Simulation summary

At the r2SCAN meta-GGA level, the (111) surface of ThMg2Ge2 (P4/mmm) shows a work function of 3.89 eV.